First-principles data

formula & space group & theory & ΔE$_f$ [eV/atom] \\
\hline
ZrHfO$_4$ & #7 & PBEsol & -3.63 \\
GeSiO$_4$ & #65 & PBEsol & -2.28 \\